Calculated properties

At the rev-vdW-DF2 level, the reaction MoH2Cp2* → MoHCp2* + H* on Si-terminated tetragonal MoSi2(112) precovered with 4.8 I per nm² (1.65 nm² cell) (remark: this method missed its lab check on clean surfaces' barriers; the surface itself rearranges; the layer rearranges into a higher form than its reference, and a lower one may exist; any barrier to entering the layer is left out) shows an energy of the transition state relative to the gas-phase reactant of -0.28 eV.
According to harmonic transition-state theory on RPBE//rev-vdW-DF2, *AlH(CH₃)₂ decomposition to *AlH(CH₃) + *CH₃ over the Al-terminated (110) facet of Al₃Ta already covered by 5.7 I adatoms per nm² (slab area 1.4 × 10⁻¹⁴ cm² per cell) (remark: the layer rearranges into a higher form than its reference, and a lower one may exist; any barrier to entering the layer is left out; only an estimate, as no saddle converged; further bonds break past the saddle) has a log10 of the reaction probability per collision from the gas (300 °C, if the layer doesn't block it) of -9.0.
At the PBEsol level, the band of the bend of OH bonded to Si (the higher in wavenumber of 2 such; one mode per cell) at the reacting site before the step O-Ru(EtCp)* + N2H4 → O-Ru(NHNH2)* + EtCpH (earlier: Ru(EtCp)(dmpd) binds at O-H and loses dmpd as Hdmpd; dmpd = 2,4-dimethylpentadienyl) on α-cristobalite SiO₂(101) surface with 4.9 single silanol groups per nm² (computational cell 1.6 nm² in area) (remark: not checked against measurements; another conformer than in r2SCAN+rVV10; rough, from few k-points) shows an infrared intensity (per cell, summed over both in-plane directions) of 20 km/mol.
At the r2SCAN level, the P_{Te}–Hᵢ pair in zincblende cadmium(II) telluride (charge 0, C3v symmetry, local vibrational mode: the highest of 4, mainly a stretch of P-H) (remark: the structure may be metastable in r2SCAN) shows a harmonic wavenumber of 2286 cm-1, a harmonic wavenumber (64-site cell, one k-point) of 2294 cm-1 and a harmonic wavenumber (D in place of the defect's H) of 1641 cm-1.
At the PBEsol at r2SCAN's lattice level, the Fe_{Ga}–Liᵢ pair in wurtzite gallium(III) nitride in P6₃mc, No. 186 (charge 0, Cs symmetry, local vibrational mode: the 3rd highest of 6, in a phonon gap) (remark: its lab check passed, but had no case like this) shows a harmonic wavenumber of 487 cm-1.
At the HSE06 on r2SCAN+rVV10 geometries level, a substrate-free ZrO₂ film with a thickness of 6 cation layers, cut parallel to the (100) plane of the polar Pca21 crystal (c as the polar axis, uptake of 1 H₂O per surface in a 26 Å² cell) (remark: not checked against measurements; the bare film is only metastable; sensitive to the arrangement of H) shows a change in ionisation energy from the bare film (from the bulk band edge, mean of both faces) of -0.60 eV.
According to r2SCAN+rVV10, the etch step *In + *OH + HF(g) + NH3(g) → *In-F + H2O(g) + NH3(g) (HF turning OH into H2O, with NH3 as the proton's relay) on hydroxylated bixbyite In2O3(111), with 3.4 bridging OH per nm² (1.78 nm² cell) (remark: not checked against measurements) has a co-adsorption energy of both molecules before reaction (negative if bound) of -2.01 eV, a reaction energy (from the separated reactants to the separated products) of 0.04 eV, a reaction energy (from the separated reactants to the separated products, at the best site found) of -0.41 eV and a reaction energy (from the separated reactants to the adsorbed products, before desorption) of -1.82 eV.
According to PBEsol on r2SCAN geometries, the recoil ejection of Ga from the surface of bare GaSb(110) (kick along the outward normal to the Ga atom, which has 3 Ga-Sb bonds to the surface and lies 0.77 Å below the highest atom, 1.58 nm² cell at 0 K) (remark: not checked against measurements) has a frozen-atom removal energy (to take neutral Ga far away with every atom frozen) of 5.08 eV.
According to DD-PBE0 on HSE06 geometries, Ba on Hf's site next to W on Hf's site in monoclinic HfO2 in P21/c (charge -1, spin 1/2, about C1 symmetry, nucleus: Hf with 7 O at 2.04 to 2.30 Å, 3.4 Å from the atom with the most spin) has a net spin on the atom (in its Voronoi cell) of 0.006 electrons.
According to r2SCAN+rVV10, the etch step *TiF + *F → TiF2(g) (the Ti is an adatom, and takes F from the terrace) on Ti(0001) with 3.4×10¹⁴ F/cm² on its terrace (periodic surface cell, 1.19 nm² in area) (remark: not checked against measurements; r2SCAN+rVV10's magnetism here may be an artefact) has an activation barrier of 0.64 eV and a reverse barrier (from the adsorbed products) of 0.40 eV.
According to r2SCAN, a Zn atom (bonded to 4 O; 3.93 Å from the defect) at interstitial H (charge +1; as a hydroxyl; nearest metals Zn at 2.4 Å, Zn at 2.5 Å, Zn at 2.6 Å, Zn at 2.8 Å and Zn at 2.8 Å) in amorphous Ga-Zn oxide (Ga:Zn = 1:5) (remark: not checked against measurements; a learned potential made the glass; without the cell's charged background, about 0.2 eV higher per unit of positive charge; with the core hole its sign may differ) has an initial-state Zn 1s binding-energy shift (relative to its element's mean in the defect-free film) of -0.20 eV and an initial-state Zn 1s binding-energy shift (relative to the same atom without the defect) of 0.10 eV.
According to rev-vdW-DF2//r2SCAN+rVV10, the etch step *Ru + *Br → RuBr(g) (the Ru is an adatom, and takes Br from the terrace) on Ru(10-10) with 1.1 Br per nm² on its terrace (0.92 nm² cell) (remark: not checked against measurements; another form of the site takes a further ligand with no barrier; its electronic state is in doubt; r2SCAN+rVV10's magnetism here may be an artefact) has an activation barrier of 0.41 eV and a reverse barrier (from the adsorbed products) of 0.49 eV.
According to PBEsol, Al-doped monoclinic Hf₀.₅Zr₀.₅O₂ (P21/c) with Al on 12.5% of cation sites and charge-compensating vacancies on 3.12% of O sites (epitaxially strained to the (111) plane of the polar phase at 0% biaxial strain, in its own lowest-energy orientation, single Hf₁₄Zr₁₄Al₄O₆₂ SQS) (remark: not checked against measurements; the polar phase is strongly distorted; a more distorted form of the stress-free polar phase is lower; the monoclinic phase is strongly distorted) has an energy relative to the polar Pca21 film of -6.2 meV per formula unit.
According to r2SCAN, a near-interface Si DB (back bonds to 2 Si + 1 O) in HfO₂/SiO₂/Si(001) model 2 (0.5 Å into the Si from interface 1, the upper (001) face of Si against SiO2, total charge 0, reaction: Si• + H2O → Si-OH + H) (remark: one path at one site in one model; the released atom ends up bonded, not free; only H's modes are counted; not checked against measurements) has a zero-point correction to the forward barrier (with hydrogen) of -0.212 eV, a zero-point correction to the forward barrier (with deuterium) of -0.150 eV, a zero-point correction to the reverse barrier (with hydrogen) of -0.101 eV, a zero-point correction to the reverse barrier (with deuterium) of -0.072 eV, a zero-point correction to the reaction energy (with hydrogen) of -0.110 eV and a zero-point correction to the reaction energy (with deuterium) of -0.078 eV.
At the r2SCAN level, an O atom (bonded to 2 Ga and 1 Zn at 1.85 to 1.89 Å) in amorphous mixed oxide of indium, gallium and zinc in the atomic proportions 1:1:2 (defect-free, melt-quenched sample 8) (remark: such values missed their lab check; a learned potential made the glass) shows a quadrupole coupling C_Q of ¹⁷O of 5.38 MHz and a field-gradient asymmetry η of 0.52.
At the ωB97M-V on a saddle from the learned potential OrbMol-v2 level, the bimolecular gas-phase exchange RhF₆ + AlI₃ → RhF₅I + AlFI₂ (remark: not checked against measurements; DFT didn't confirm this saddle) shows a transition-state electronic energy relative to the separated reactants (quartet path, step 2 of 2) of -478.0 kJ/mol.
According to harmonic transition-state theory on rev-vdW-DF2, the reaction Ni(tmeda)Cl₂* + Zn* → Ni(tmeda)Cl* + ZnCl* on Ni(111) (tmeda: tetramethylethylenediamine) (remark: this method missed its lab check on barriers; only an estimate, as no saddle converged) has a log10 of the forward rate constant in s⁻¹ (200 °C, per site at unit coverages) of 10.1, a log10 of the forward rate constant in s⁻¹ (300 °C, per site at unit coverages) of 10.4, a log10 of the forward rate constant in s⁻¹ (400 °C, per site at unit coverages) of 10.7 and a log10 of the backward rate constant in s⁻¹ (300 °C, per site at unit coverages) of 2.2.
At the RPBE on rescaled rev-vdW-DF2 geometries level, Br-substituted TiSi(210) (one Si replaced in the terminating Si/Ti plane) (in the b < c < a setting, Br leaves the lattice site during relaxation) (remark: the same calculation in rev-vdW-DF2 missed its lab check on pure metals) shows a substitution energy (Br taken from gaseous HBr minus ½ H2, Si returned to solid Si) of -0.12 eV and a segregation energy (from the like site 5.0 Å deep, negative if this site is favored) of -3.74 eV.
According to HSE06 (partly with r2SCAN force constants) + T-matrix, Feᵢ in cubic diamond (carbon) (neutral charge state, spin magnetic moment 2 μB) (remark: not checked against measurements; leaves out scattering by the defect's spin or reorientation; from a small supercell, whose images affect the defect strongly) has a lowest resonant phonon-scattering frequency (sharp or broad, from the scattering phase shifts) of 5.9 THz.
According to RPBE//rev-vdW-DF2, the reaction HCOOH* → CHOH* + O* on Ir(111) precovered with 2.5 Me-amd per nm² (1.61 nm² cell, Me-amd: N,N'-dimethylacetamidinate) (remark: not checked against measurements) has a reaction energy (each species adsorbed separately) of 0.92 eV.
At the PBEsol ΔSCF on HSE06 geometries level, a Si atom (bonded to 3 O at 1.58 to 1.62 Å and 1 F at 1.70 Å; bonded to the added F; 0.2 Å into the amorphous Al2O3 from the interface) at an O vacancy with added 2 F (charge 0; 0.2 Å into the amorphous Al2O3 from the interface) in a stack of amorphous Al₂O₃/amorphous SiO₂ heterostructure (remark: atoms' shifts narrowly missed their lab check; one small model of the interface; the frozen core made Si's shifts 12% too large in test molecules) shows a core-level Si 2p binding-energy shift (relative to the same atom without the defect) of 1.24 eV, an initial-state part of the Si 2p shift (relative to the same atom without the defect) of 1.19 eV and a final-state (screening) part of the Si 2p shift (relative to the same atom without the defect) of 0.05 eV.
At the r2SCAN+rVV10 level, a substrate-free Hf₀.₅Zr₀.₅O₂ film with a thickness of 8 cation layers, cut parallel to the (011) plane of the polar Pca21 crystal (Ps along c, interleaved Hf and Zr atomic layers, double-sided H₂O adsorption, 5 per side per 37 Å² cell) (remark: not checked against measurements; the bare film is only metastable; some molecules are loosely bound and turn easily; sensitive to the arrangement of H) shows a change in ionisation energy from the bare film (from the bulk band edge, mean of both faces) of 0.25 eV.
At the PBEsol on HSE06 geometries level, Mn_{B} in boron nitride (BN) in F4̄3m, No. 216 (charge -1, spin 5/2, about Td symmetry, nucleus: B with 4 N at 1.56 to 1.57 Å, 4.42 Å from the atom with the most spin, mean of 12 alike) shows an isotropic ¹¹B hyperfine coupling a of 0.05 MHz, an axial ¹¹B hyperfine coupling b (A∥ = a + 2b) of 0.26 MHz, a quadrupole coupling eQVzz/h of ¹¹B of -0.13 MHz and a net spin on the atom (in its Voronoi cell) of 0.002 electrons.
According to harmonic transition-state theory on r2SCAN+rVV10//rev-vdW-DF2, the reaction CHCHCCHCHCHCCH* + O* → CHCHCCHCHCHCC* + OH* on Rh(100) (remark: the same calculation in rev-vdW-DF2 missed its lab check on barriers) has a log10 of the forward rate constant in s⁻¹ (200 °C, per site at unit coverages) of -0.4, a log10 of the forward rate constant in s⁻¹ (300 °C, per site at unit coverages) of 1.9, a log10 of the forward rate constant in s⁻¹ (400 °C, per site at unit coverages) of 3.6 and a log10 of the backward rate constant in s⁻¹ (300 °C, per site at unit coverages) of 3.3.
According to LAK with a full core hole on r2SCAN geometries, an O atom (neighbours Ga at 1.83 Å (which has 4 O), Zn at 1.90 Å (4 O), Zn at 1.96 Å (5 O)) in amorphous Ga-Zn oxide (Ga:Zn = 1:2) (defect-free, quenched sample 3, 1 eV broadening, energy scale calibrated to ZnO's measured peak) (remark: such values missed their lab check; a learned potential made the glass) has an onset of the O K-edge absorption (where the cross-section reaches 0.25 Mb) of 532.02 eV, a centroid of the O K-edge absorption (over 528 to 548 eV) of 538.33 eV, a peak energy of the O K-edge absorption (1st of 3 peaks) of 534.7 eV, a peak energy of the O K-edge absorption (2nd of 3 peaks) of 542.4 eV and a peak energy of the O K-edge absorption (3rd of 3 peaks) of 544.4 eV.
At the DD-PBE0 on HSE06 geometries level, Hᵢ in diamond-cubic germanium (at the measured lattice, charge 0, spin 1/2, about D3d symmetry, nucleus: Ge with 4 Ge at 2.45 Å, 9.24 Å from the atom with the most spin, mean of 6 alike) (remark: this charge is never the stable one; probably depends on the cell's size) shows a net spin on the atom (in its Voronoi cell) of 0.003 electrons.
According to r2SCAN ΔSCF, an In atom (with a share of the trapped electrons; neighbours O at 2.12, 2.21, 2.22 and 2.34 Å; H at 2.11 Å; nearest metal Ga at 2.53 Å; 1.82 Å from the defect) at an O vacancy holding one H (charge -1; as H on metal; the missing O was bonded to 2 In and 1 Ga; nearest metals Ga at 1.7 Å, In at 1.8 Å, In at 2.2 Å, Ga at 3.1 Å and Ga at 3.4 Å) in amorphous mixed oxide of indium, gallium and zinc in the atomic proportions 3:2:1 (remark: not checked against measurements; a learned potential made the glass; it may ionize in a larger cell; metals trap two of the electrons, and in HSE06 such forms are almost never as stable as charge +1; without the cell's charged background, about 0.2 eV higher per unit of positive charge) has a core-level In 3d binding-energy shift (relative to its element's mean in the defect-free film) of -0.48 eV.
At the r2SCAN+rVV10 level, a single Ni adatom on monolayer WS₂ (remark: this method missed its lab check on metal adatoms) shows an adsorption energy from the free atom (negative if bound) of -2.991 eV.
At the r2SCAN molecular dynamics level, the recoil ejection of Ti from the surface of clean TiN(100) after substituting O for N at 5.6 nm⁻² (one trajectory following a 7.839 eV push of Ti directly away from the surface along its normal, 3 Ti-N and 2 Ti-O bonds holding it, 0.27 Å beneath the uppermost atom, 0.71 nm² cell at 0 K) shows a rise of the Ti (at 9.51 fs) of 0.52 Å, a rise of the Ti (at 20.18 fs) of 1.06 Å, a rise of the Ti (at 32.49 fs) of 1.59 Å, a rise of the Ti (at 44.83 fs) of 2.03 Å, a rise of the Ti (at 61.64 fs) of 2.51 Å and a rise of the Ti (at 84.1 fs) of 3.03 Å.
According to HSE06 ΔSCF on r2SCAN+rVV10 geometries, a Mo atom (bonded to 6 F, and to O of the surface) of intact adsorbed MoF6 on (010)-oriented β-Ga₂O₃ with a hydroxylated surface (terminal OH: 5.8 × 10¹⁴ cm⁻², bridging OH: 5.8 × 10¹⁴ cm⁻²) (adsorption density 0.73 nm⁻²) (remark: its lab check passed, but had no case like this; its calibration, in a metal, may not carry over; at best metastable, as a reacted form is lower; a bond of the surface opens; less sure, as electrons probably drifted into a level that the hole pulls down; functionals disagree widely; less sure for a transition metal in a compound) has a core-level Mo 3d5/2 binding energy (from the vacuum level of the adsorbate-free surface, calibrated to one measured line) of 241.22 eV.
According to rev-vdW-DF2, an adlayer of MoCp on Si-terminated Mo5Si3(110) (slab area 1.68 × 10⁻¹⁴ cm² per cell) (remark: at best metastable in rev-vdW-DF2; a forced packing, past saturation) has a work function (5.4 per nm²) of 4.02 eV and a mean Bader charge per adsorbate (5.4 per nm²) of 0.08 e.
According to r2SCAN with HSE06 band edges, Wᵢ in C-type lanthanum(III) oxide (remark: a lower state may be missing; an unsure finite-size correction; a charge may not be stable) has a zero phonon line (electron capture at charge +4) of 2.50 eV, a relaxation energy (electron capture at charge +4) of 1.04 eV, a mean phonon energy (electron capture at charge +4) of 48 meV, a lower bound on the Huang Rhys factor (electron capture at charge +4) of 21.7, a classical barrier to nonradiative capture (electron capture at charge +4) of 0.50 eV and an emission width at 300 K (electron capture at charge +4) of 0.62 eV.